Computed values

[r2SCAN + T-matrix and Boltzmann transport] ZnInGaO4 in R3m, Mg on Ga's site, ordered model, charge -1, no free-carrier scattering, 1e20 defects/cm³ (remark: this method missed its lab check on dopants that give free carriers; the defect's scattering is probably a little low; the real, disordered material conducts heat much less well): mean phonon-defect scattering rate from the force-constant change alone (1.5 THz) = 0.25 ns⁻¹, mean phonon-defect scattering rate from the force-constant change alone (2 THz) = 0.84 ns⁻¹